DFT results

Crystal  Symmetry  Case  Functional  Remark  Result
tetragonal CuInSiTe4  I-4, tetragonal  -  r2SCAN meta-GGA  -  cell volume per atom 32 A^3/atom
Ta2WVS8  P3m1  -  r2SCAN+rVV10  -  formation energy -1.1 eV/atom
rhombohedral Ga6InP6Sb  R3m, rhombohedral  -  PET-OMat-S (machine-learned potential)  -  cell volume per atom 23 A^3/atom
ScSb3Se4Te2  -  sheet  DFT (PBEsol)  doubtful  electron affinity (EA) 4.8 eV
tetragonal TaNbW4Mo2  P-4m2, tetragonal  -  AM05  -  computed VBM–CBM gap 0.0 eV
rhombohedral VCoNiSi3  R3m, rhombohedral  ε_[1-100] = +0.75%, uniaxial  DFT (PBEsol)  -  strong-absorption edge at α = 10 × 10⁴ cm⁻¹ 1.109 eV; R(589 nm) 52.28 %; real refractive index (589 nm) 4.668; k (589 nm) 2.647; real refractive index (193 nm) 1.676; k (193 nm) 2.692
trigonal MgCd5SeTe5  P3m1, trigonal  -  WC  doubtful: it includes the strain energy of another functional's geometry  formation energy -0.5 eV/atom
LaNi2Ge  Cmcm  +1.6% biaxial strain in the (001) plane, other dimensions held  r2SCAN meta-GGA  -  electronic density of states near the Fermi level (within about 0.2 eV) 0.716 states/eV per atom; E_strain 6.552 meV per atom; average in-plane normal stress (+ tensile, − compressive) 3.582 GPa